Computed values

formula, space group, system, theory, result
WSSe, "P-3m1, No. 164", "nanosheet, layer number N = 1", LDA, E_form -0.8 eV per atom
Ga2AsSb, P3m1, "(11-20) surface, 4.2 Å film", PBEsol, CBM depth below vacuum 3.8 eV